{"compound": "SiO₂/Si₃N₄ stack", "system": "Si atom (bonded to 3 N at 1.79 to 2.07 Å; 3.5 Å from the defect's centre; 6.2 Å into the amorphous Si3N4 from the other interface) at an N vacancy (charge -3; 4.6 Å into the amorphous Si3N4 from the interface) in a stack", "method": "PBEsol ΔSCF on HSE06 geometries", "remark": "atoms' shifts narrowly missed their lab check; one small model of the interface; atoms move off their sites; the frozen core made Si's shifts 12% too large in test molecules", "ΔBE(Si 2p), final-state component, w.r.t. avg. BE inside defect-free a-Si₃N₄ [eV]": -0.20}
{"compound": "SiO₂/4H-SiC structure with polar interfaces", "system": "Si atom (bonded to 3 O at 1.64 Å and 1 Si at 2.41 Å; 1.4 Å from the defect's centre; 2.6 Å into the amorphous SiO2 from the interface at the Si face (0001) of 4H-SiC) at an O vacancy (charge +2; 2.7 Å into the amorphous SiO2 from the interface at the Si face (0001) of 4H-SiC) in a stack", "method": "PBEsol ΔSCF on HSE06 geometries", "remark": "atoms' shifts narrowly missed their lab check; one small model of the interface; the frozen core made Si's shifts 12% too large in test molecules", "ΔEB^final(Si 2p), screening term only, vs. the same atom without the defect [eV]": -0.43}